First-principles data

At the HSE06@PBE level, ordered Al$_{4}$Sb$_{0.5}$As$_{2.5}$Bi in I-42m shows a calculated E$_{g}$ of 1.04 eV.
At the GFN1-xTB (tight binding) level, a neutral Si vacancy (site 2 of 4) in SiGe in P3m1 (32-atom cell) (remark: doubtful: the cell, or its vacuum, may be too small for this result) shows a calculated electronic gap between occupied and empty levels of 0.000 eV.
According to PBEsol, the (10-10) face of aluminum nitride (10.8 Å film) has a calculated E$_{g}$ of 2.68 eV. In the lab, bulk AlN (wurtzite, P63mc) shows a band gap of 6.28 eV (300 K).
According to PBEsol, a (101) film of TiO2 (about 10 Å thick, with Se for the outermost O) has a mean nearest-neighbor separation of 1.934 angstrom, an out-of-plane distance between the outermost atoms of 10.50 angstrom and a distance from a substituted site to the nearest host atom in the film of 2.399 angstrom.
At the PBEsol level, the (110) face of zinc blende Si$_{0.5}$Sn$_{0.5}$ (8.5 Å film, hydrogen-capped) shows a film thickness t between the outermost non-hydrogen atom centers of 6.303 angstrom and a closest contact distance among atoms other than hydrogen of 2.577 angstrom.
According to LDA, the (001) surface of HfZr2N3 in I4/mmm (20.6 Å film) has a work function Φ of 2.52 eV.
According to PBEsol, defect chalcopyrite zinc indium selenide has a calculated largest energy gap near the Fermi level of 0.927 eV and a calculated electronic gap between occupied and empty levels of 0.927 eV. Experiment gives it a band gap of 1.82 eV (defect chalcopyrite, 298 K).
According to PBEsol, ordered Ge$_{1.5}$Sn$_{0.5}$SiN$_{4}$ in Pm (remark: doubtful) has a directionally averaged hole effective mass (harmonic mean) of 1.718 m_e.
At the RPBE level, the (001) face of ordered Sn$_{0.5}$Ge$_{0.5}$ in Pmma (12.5 Å film, hydrogen-capped) (remark: doubtful) shows an average DOS within approximately ±0.2 eV of the Fermi level of 0.043 states/eV per atom.
At the PBEsol level, the (001) face of Al$_{4}$CoLa in Pmma (20.8 Å film) shows a mean nearest-neighbor separation of 2.538 angstrom, a geometric slab thickness excluding atomic radii of 19.08 angstrom and a shortest interatomic distance of 2.281 angstrom.
At the rev-vdW-DF2 level, a Bi dopant on a Se site (next to 2 Mo and 1 W) in ordered W$_{0.5}$Mo$_{0.5}$Se$_{2}$ in Pmmn (6.25% Bi) (remark: doubtful: the moment doesn't fit the electron count, so bands are partly filled on this k-mesh) shows a total spin magnetic moment of the cell of 0.727 μB and a largest on-site spin moment of 0.094 μB.
According to PBEsol, FeTi in Pm-3m has an a of 2.917 angstrom, a density of 6.942 g/cm3, a mean nearest-neighbor separation of 2.526 angstrom and a shortest interatomic distance of 2.526 angstrom. When FeTi (Pm-3m) is measured, a = 2.976 Å (superlattice lines not definitely detectable, X-ray diffraction) and the density is 6.5 g/cm³ (CsCl type).
At the PET-OMat-S (machine-learned potential) level, the (11-20) face of strontium subnitride in R-3m (5.7 Å film) shows a surface energy γ of 0.50 J/m2.
According to PBE0@PBE, a sheet of Sb2Se3 in Pnma (2 layers) has a calculated E$_{g}$^dir of 1.944 eV. In the lab, bulk Sb2Se3 (Pnma) shows a smallest direct gap of 1.22 eV.
According to PBEsol, ordered Sb$_{2}$Se$_{0.5}$Te$_{2.5}$ in P-1 has an a of 4.228 angstrom, a lattice parameter b of 7.314 angstrom and a c lattice constant of 10.21 angstrom.
According to SevenNet-0 (machine-learned potential), the (10-10) face of hexagonal-diamond germanium (3.5 Å film, hydrogen-capped) has an E$_{surf}$ with the bulk solid and H$_{2}$ molecules as reference states of 0.032 J/m2.
According to PBE, B2 MnPd in Pm-3m has an a of 3.107 angstrom. When it is measured, a = 3.16 Å (β, CsCl type, approximate).
At the PBEsol level, MgSiAsP in I212121 shows an average distance between As and its 2 nearest neighbours of 2.346 angstrom.
According to PBEsol, Cu$_{3}$Ni$_{2}$ in C2/m has a shortest interatomic distance of 2.445 angstrom.
At the PBEsol level, the (010) face of ordered Mg$_{0.25}$Zn$_{0.75}$S$_{0.75}$Se$_{0.25}$ in Cm (3.9 Å film) shows a VBM depth below vacuum of 6.32 eV.
At the PBE level, the (110) face of WVSi$_{4}$ in C2/m (8.9 Å film) shows a calculated E$_{g}$ of 0.00 eV.
According to MACE-MPA-0 (machine-learned potential), a neutral vacancy on the O sublattice (site 1 of 3) in ordered Sn$_{0.75}$Ge$_{0.25}$O$_{2}$ in C2/m (36-atom cell, from the pure elements) has an E$_{f}$ of 3.77 eV.
According to PET-OMat-S (machine-learned potential), Be$_{6}$Te$_{5}$Se in Cm has a formation energy per atom of -0.44 eV atom⁻¹.
At the PBE+D3(BJ) level, SnVSe$_{4}$ in C2/m shows an a of 12.91 angstrom, a lattice parameter b of 3.562 angstrom, a c lattice constant of 6.672 angstrom, a density of 6.027 g/cm3, a mean nearest-neighbor separation of 2.541 angstrom and a lattice parameter β (conventional cell) of 119.3 degrees.